First-principles data

La3ZnO6 in No. 36 / DFT-r2SCAN / density of states within about 0.4 eV of the Fermi energy: 0.896 states/eV per atom